First-principles data

Q: What does harmonic free energies on RPBE//rev-vdW-DF2 give for N-adatom-covered HfSi(210) (Si-terminated, axes b < c < a) (1.07 nm² of surface per periodic cell) (remark: not checked against measurements; rough, and ignores reactions; a lower bound, as no denser layer was counted)?
A: The equilibrium coverage (200 °C, under 10 Pa of N2) is 7.5 per nm².

Task: estimate the harmonic free energies on RPBE//rev-vdW-DF2 result for an adlayer of atomic H on Ni/Si-terminated NiSi(010) (axes b < a < c) (1.16 nm² cell) (remark: not checked against measurements; rough, and ignores reactions).
Answer: equilibrium coverage (200 °C, under 10 Pa of H2) 0.0 per nm², equilibrium coverage (300 °C, under 10 Pa of H2) 0.0 per nm² and equilibrium coverage (400 °C, under 10 Pa of H2) 0.0 per nm²

Task: estimate the harmonic free energies on RPBE//rev-vdW-DF2 result for an adlayer of atomic I on Si-terminated NiSi2(111) (1.15 nm² cell) (remark: not checked against measurements; rough, and ignores reactions).
Answer: equilibrium coverage (200 °C, under 10 Pa of I2) 4.3 per nm², equilibrium coverage (300 °C, under 10 Pa of I2) 2.6 per nm² and equilibrium coverage (400 °C, under 10 Pa of I2) 2.6 per nm²

Q: What does harmonic free energies on RPBE//rev-vdW-DF2 give for atomic I adlayer on Al-terminated NiAl(100) (1.0 nm² of surface per periodic cell) (remark: not checked against measurements; rough, and ignores reactions)?
A: The equilibrium coverage (200 °C, under 10 Pa of I2) is 7.0 per nm², the equilibrium coverage (300 °C, under 10 Pa of I2) is 7.0 per nm² and the equilibrium coverage (400 °C, under 10 Pa of I2) is 7.0 per nm².